DFT results

4H-SiC channel with an a-Ti0.9Ga0.1O1.95 dielectric by dielectric-dependent PBE0 (remark: a learned potential made the glass) -> calculated forbidden gap width of the dielectric 4.772 eV